Al3 In1 P1 Sb3 in R3m
functional: OFR2
hole effective mass (harmonic mean over directions): 0.185 m₀

Cd2 Mg1 Se4 Zn1 in Cm
functional: DFT (PBEsol)
hole effective mass (harmonic mean over directions): 0.281 m₀
Hill shear modulus: 16.85 GPa
VRH Young's modulus: 45.68 GPa
highest phonon frequency at q = 0 for the cell used in the calculation: 286.9 1/cm
ΔE_mix vs. Cm Cd3ZnSe4 and Cm Mg3ZnSe4: 3.280 meV atom⁻¹
VRH Poisson's ratio: 0.355